First-principles data

compound	space group	theory	remark	result
GaZn2V	P4/mmm	HSE06	-	elastic stiffness coefficient c33 229.1 GPa; elastic stiffness coefficient c44 87.49 GPa; VRH Poisson's ratio 0.238; polycrystalline longitudinal sound velocity 5.615 km s⁻¹; speed of sound (shear waves, polycrystal) 3.294 km s⁻¹; Θ_D (elastic) 452.2 K
Ru2LaSi2N	I4/mmm	PBEsol	-	elastic stiffness coefficient c33 278.1 GPa; elastic stiffness coefficient c44 63.01 GPa; VRH Poisson's ratio 0.344
NiIr4Mo5	P4/mmm	PBEsol	-	elastic stiffness coefficient c33 495.4 GPa; elastic stiffness coefficient c44 220.1 GPa; VRH Poisson's ratio 0.270; polycrystalline longitudinal sound velocity 6.018 km s⁻¹; speed of sound (shear waves, polycrystal) 3.380 km s⁻¹; Θ_D (elastic) 462.4 K
InYSe2	R3m	PBEsol	-	elastic stiffness coefficient c33 82.99 GPa; elastic stiffness coefficient c44 20.07 GPa; VRH Poisson's ratio 0.281; polycrystalline longitudinal sound velocity 3.560 km s⁻¹; speed of sound (shear waves, polycrystal) 1.963 km s⁻¹; Θ_D (elastic) 216.2 K
H6SeSBr2	R3m	LDA	doubtful: it relaxed to a cell whose proportions differ from the given one's by over 8%	elastic stiffness coefficient c33 19.05 GPa; elastic stiffness coefficient c44 12.66 GPa; frequency of the highest optical mode at Γ in the computed cell 2074 cm⁻¹; mixing energy relative to H3SBr and H3SeBr in the R3m structure 0.872 meV per atom; VRH Poisson's ratio 0.299
IrCr3Hf2	P63/mmc	PBEsol	-	elastic stiffness coefficient c33 368.8 GPa; elastic stiffness coefficient c44 94.11 GPa; VRH Poisson's ratio 0.337
SnCu2Cl6	R-3	rVV10	-	elastic stiffness coefficient c33 30.19 GPa; elastic stiffness coefficient c44 5.05 GPa; VRH Poisson's ratio 0.305
NbTi8	I4/mmm	PBEsol	-	elastic stiffness coefficient c33 131.2 GPa; elastic stiffness coefficient c44 57.79 GPa; VRH Poisson's ratio 0.392; polycrystalline longitudinal sound velocity 5.527 km s⁻¹; speed of sound (shear waves, polycrystal) 2.332 km s⁻¹; Θ_D (elastic) 306.7 K
V3N2	R-3c	PBEsol	-	elastic stiffness coefficient c33 467.2 GPa; elastic stiffness coefficient c44 144.8 GPa; VRH Poisson's ratio 0.296; polycrystalline longitudinal sound velocity 8.879 km s⁻¹; speed of sound (shear waves, polycrystal) 4.781 km s⁻¹; Θ_D (elastic) 748.9 K
Ca3Sr4	I4/mmm	PBEsol	-	elastic stiffness coefficient c33 17.01 GPa; elastic stiffness coefficient c44 16.10 GPa; VRH Poisson's ratio 0.303
Ga2Cu4ZrSc	P-6m2	PBEsol	-	elastic stiffness coefficient c33 228.6 GPa; elastic stiffness coefficient c44 53.55 GPa; VRH Poisson's ratio 0.290; polycrystalline longitudinal sound velocity 5.345 km s⁻¹; speed of sound (shear waves, polycrystal) 2.907 km s⁻¹; Θ_D (elastic) 392.8 K
In8PdCa2	P4/mmm	HSE06	-	elastic stiffness coefficient c33 74.46 GPa; elastic stiffness coefficient c44 27.12 GPa; VRH Poisson's ratio 0.292
Ni2PtZr2	P4/mbm	PBEsol	-	elastic stiffness coefficient c33 211.6 GPa; elastic stiffness coefficient c44 78.78 GPa; VRH Poisson's ratio 0.340; polycrystalline longitudinal sound velocity 5.034 km s⁻¹; speed of sound (shear waves, polycrystal) 2.477 km s⁻¹; Θ_D (elastic) 332.7 K
Rb3HCl2	P-3m1	PBEsol	-	elastic stiffness coefficient c33 22.46 GPa; elastic stiffness coefficient c44 11.28 GPa; VRH Poisson's ratio 0.266; polycrystalline longitudinal sound velocity 2.969 km s⁻¹; speed of sound (shear waves, polycrystal) 1.675 km s⁻¹; Θ_D (elastic) 174.2 K
V2Ti2ZrN5	I4/mmm	PBEsol	-	elastic stiffness coefficient c33 591.1 GPa; elastic stiffness coefficient c44 135.8 GPa; VRH Poisson's ratio 0.254; polycrystalline longitudinal sound velocity 9.188 km s⁻¹; speed of sound (shear waves, polycrystal) 5.276 km s⁻¹; Θ_D (elastic) 821.5 K
AgSO4	I-4	LDA	-	elastic stiffness coefficient c33 30.38 GPa; elastic stiffness coefficient c44 20.88 GPa; VRH Poisson's ratio 0.241; polycrystalline longitudinal sound velocity 3.759 km s⁻¹; speed of sound (shear waves, polycrystal) 2.195 km s⁻¹; Θ_D (elastic) 309.9 K